{"compound": "silver as an impurity at the Σ = 11 (332) symmetrical tilt boundary about [1-10] in b.c.c. molybdenum", "system": "dopant on Mo site, 1.07 dopant atoms/nm²", "method": "r2SCAN", "nearest-neighbour Ag–Mo spacing (minimum) [angstrom]": 2.60, "q_Bader(Ag solute) [e]": -0.80, "additional expansion perpendicular to the boundary plane vs. the clean boundary [angstrom]": 0.01}